{"formula": "Li2Ba6Pb3(P4O13)2(P2O7)2", "sg": "P-1, triclinic", "xc": "r²SCAN", "Vzz(Li) [×10²¹ V/m²]": 0.147, "Li quadrupolar asymmetry parameter ηQ": 0.54, "modulus of the lithium nuclear quadrupole coupling e²Qq/h [MHz]": 0.142, "highest Li NQR frequency [MHz]": 0.074}
{"formula": "CsKSiO3", "sg": "P-1, triclinic", "xc": "r2SCAN shifted to the HSE06 gap", "refractive index n (λ → ∞)": 1.61, "high-frequency dielectric constant": 2.58, "n at 589 nm": 1.62, "birefringence Δn at long wavelengths": 0.018, "birefringence (λ = 589 nm)": 0.019, "V-number": 60}
{"formula": "TlInBi", "sg": "P-6m2, hexagonal", "xc": "r2SCAN+rVV10", "Vzz(Tl) [×10²¹ V/m²]": -3.74, "Tl quadrupolar asymmetry parameter ηQ": 0.00, "Vzz(In) [×10²¹ V/m²]": -3.97, "In quadrupolar asymmetry parameter ηQ": 0.00, "modulus of the indium nuclear quadrupole coupling e²Qq/h [MHz]": 74.1, "highest In NQR frequency [MHz]": 12.4}
{"formula": "GdTmH2Cl4", "sg": "P-6m2, hexagonal", "xc": "r2SCAN+rVV10", "net magnetic moment excluding Tm 4f moments [μB per formula unit]": 0.00}
{"formula": "MnAsO4", "sg": "Cmmm, orthorhombic", "xc": "r2SCAN+U", "Vzz(Mn) [×10²¹ V/m²]": -1.47, "Mn quadrupolar asymmetry parameter ηQ": 0.15, "modulus of the manganese nuclear quadrupole coupling e²Qq/h [MHz]": 11.7, "highest Mn NQR frequency [MHz]": 3.51, "Vzz(As) [×10²¹ V/m²]": -3.86, "As quadrupolar asymmetry parameter ηQ": 0.17}
{"formula": "Au8Zn3Ga2", "sg": "Cmmm, orthorhombic", "xc": "r²SCAN", "DOS at the Fermi level [per eV per atom]": 0.28}
{"formula": "Na2CdO2", "sg": "P21/c", "xc": "r²SCAN", "distance between the nearest cadmium and oxygen atoms [angstrom]": 2.12, "distance between the nearest sodium and oxygen atoms [angstrom]": 2.27}
{"formula": "Sc2PtCuGa4", "sg": "Amm2, orthorhombic", "xc": "r²SCAN", "DOS at the Fermi level [per eV per atom]": 0.29}
{"formula": "Si", "sg": "C2/m, monoclinic", "xc": "r²SCAN", "electron effective mass for density of states calculations [m_0]": 1.0, "300 K effective density of conduction-band states NC [per cm³]": 2.6e+19, "E_CB2 − E_CB1 [eV]": 1.05, "hole effective mass [m_0]": 0.30, "density of states effective mass of holes [m_0]": 0.54, "effective density of states in the valence band at 300 K [per cm³]": 9.9e+18, "experimental value": "Si (Fd-3m): hole mass 0.49 m_e (300 K)"}
{"formula": "stishovite (SiO2)", "sg": "P42/mnm, tetragonal", "xc": "r²SCAN", "formation energy relative to the convex hull [meV per atom]": 143, "cohesive energy [eV/atom]": 6.33, "ρ [g/cm³]": 4.27, "experimental value": "cohesive energy 1809.7 kJ/mol (stishovite, 298 K, enthalpy of atomisation from thermochemical data), density 4.28 g/cm³ (stishovite, ambient conditions)"}
{"formula": "C2H5NaO6P2Zn", "sg": "P21/c, monoclinic", "xc": "r2SCAN+rVV10", "me* at 5° from c [m_0]": 0.59, "b-axis electron effective mass [m_0]": 0.77, "me* (5° from a*) [m_0]": 0.82}
{"formula": "KYMnSe3", "sg": "Cmcm", "xc": "r2SCAN+rVV10", "K 3p orbital occupancy per atom": 6.0, "mean energy of the filled potassium 3p states measured from the valence band edge [eV]": -13.44, "Y 4d orbital occupancy per atom": 1.8, "Mn 3d orbital occupancy per atom": 5.4, "mean energy of the filled manganese 3d states measured from the valence band edge [eV]": -2.52, "Se 4p orbital occupancy per atom": 4.9}